DFT results

Zn at the (20-21)[1-210] symmetric tilt boundary in hexagonal close-packed Ru, substituting for Ru, 1.39 solute atoms per nm² by r2SCAN meta-GGA → shortest Zn-Ru distance 2.70 Å, Bader charge of the Zn solute 0.33 e, expansion normal to the boundary, relative to the clean one 0.01 Å